DFT results

When CH3NC(CH2)O* → CH3NC(CH)O* + H* on Ru(10-11) is calculated with optB88-vdW//rev-vdW-DF2 (remark: the same calculation in rev-vdW-DF2 missed its lab check), the ETS − EIS, with the adsorbed reactant as initial state is 0.54 eV.

We ran rev-vdW-DF2 on the surface step cyclo[CH(SiH3)CHCHCHCH]* → (Cp)* + SiH3* on the Si-terminated C54-TiSi2(111) surface (remark: this method missed its lab check) and found that its ETS − EIS, with the adsorbed reactant as initial state is 0.38 eV and its transition-state level on the energy profile, with the gas-phase reactant as zero is -0.27 eV.

When the reaction CF* → C* + F* on Rh(111) is calculated with rev-vdW-DF2 (remark: this method missed its lab check), the ETS − EIS, with the adsorbed reactant as initial state is 1.49 eV.

We ran RPBE//rev-vdW-DF2 on CHNH* dissociation to CH* + NH* on Mo5Si3(110)-Si and found that its ETS − EIS, with the adsorbed reactant as initial state is 1.07 eV.

We ran r²SCAN+rVV10//rev-vdW-DF2 on Si2Cl6* decomposition to SiCl2SiCl3* + Cl* over Ni/Si-terminated NiSi(111) with 2.6 atoms/nm² of predeposited silicon (lateral cell area: 1.16 nm²) (remark: the same calculation in rev-vdW-DF2 missed its lab check on clean surfaces' barriers) and found that its ETS − EIS, with the adsorbed reactant as initial state is 0.52 eV, its reverse activation barrier from the separately adsorbed products is 1.56 eV and its transition-state level on the energy profile, with the gas-phase reactant as zero is -0.03 eV.

When the reaction AlH(EtCp)* → Al(EtCp)* + H* on Al/Ir-terminated IrAl(110) is calculated with optB88-vdW//rev-vdW-DF2 (remark: the same calculation in rev-vdW-DF2 missed its lab check; DFT didn't follow the whole path), the ETS − EIS, with the adsorbed reactant as initial state is 0.67 eV.

We ran optB88-vdW//rev-vdW-DF2 on the reaction Cu(C2H4)* → Cu* + C2H4* on Al-terminated θ-CuAl2(001) (remark: the same calculation in rev-vdW-DF2 missed its lab check) and found that its ETS − EIS, with the adsorbed reactant as initial state is 0.11 eV.

We ran r²SCAN+rVV10//rev-vdW-DF2 on the MoO(OH)Br2* fragmentation step giving MoOBr2* + OH* on an Mo(111) slab (remark: the same calculation in rev-vdW-DF2 missed its lab check) and found that its ETS − EIS, with the adsorbed reactant as initial state is 0.35 eV.

When H elimination from cyclo[CH2CH2CH2CHCHCH]* on W(110) to give chd* + H* (chd: 1,3-cyclohexadiene) is calculated with r²SCAN+rVV10//rev-vdW-DF2 (remark: the same calculation in rev-vdW-DF2 missed its lab check), the ETS − EIS, with the adsorbed reactant as initial state is 0.25 eV.

When H loss from CHNH* to give HCN* and H* on the N-terminated (10-11) facet of epsilon-TaN is calculated with RPBE//rev-vdW-DF2, the ETS − EIS, with the adsorbed reactant as initial state is 1.15 eV.

When the reaction Co(C2H5)Cl* → CoCl* + C2H5* on Al/Co-terminated CoAl(110) is calculated with r²SCAN+rVV10//rev-vdW-DF2 (remark: the same calculation in rev-vdW-DF2 missed its lab check; the energy of spin polarization is rev-vdW-DF2's; the program warned about an electronic state; may be too high, as its change with spin is borrowed; the slab's lower magnetic state isn't used), the ETS − EIS, with the adsorbed reactant as initial state is 0.24 eV.

When the reaction Ti(N(CH3)2)2(C2H5)Cl* → Ti(N(CH3)2)2(C2H4)Cl* + H* on Al-terminated γ-TiAl(110) is calculated with rev-vdW-DF2 (remark: this method missed its lab check; further bonds break past the saddle), the ETS − EIS, with the adsorbed reactant as initial state is 0.58 eV.

When N(CH3)2(a) → CH3NCH2(a) + H(a) on the Al-terminated (110) face of Al3Ti is calculated with optB88-vdW//rev-vdW-DF2 (remark: the same calculation in rev-vdW-DF2 missed its lab check), the ETS − EIS, with the adsorbed reactant as initial state is 1.31 eV.

We ran rev-vdW-DF2 on the reaction Pt(MeCp)(CH3)2* → Pt(MeCp)(CH3)* + CH3* on Si-terminated PtSi(011) (axes b < a < c) (remark: this method missed its lab check; the barrier may be far too high, as the path may not begin at the reactant's lowest pose) and found that its ETS − EIS, with the adsorbed reactant as initial state is 0.80 eV.

We ran r²SCAN+rVV10//rev-vdW-DF2 on CH3CHO* → CH3CO* + H* on Ir(111) (remark: the same calculation in rev-vdW-DF2 missed its lab check; the saddle is mainly another motion than the bond's breaking) and found that its ETS − EIS, with the adsorbed reactant as initial state is 0.18 eV and its transition-state level on the energy profile, with the gas-phase reactant as zero is -1.01 eV.

When the elementary step CH3CH(CH2)NCHCHNCH(CH3)CH3* → CH3CH(CH3)NCHCHNC(CH2)CH3* + H* on the Ni-terminated (100) surface of δ-Ni2Si (axes b < a < c) is calculated with RPBE//rev-vdW-DF2, the ETS − EIS, with the adsorbed reactant as initial state is 1.08 eV.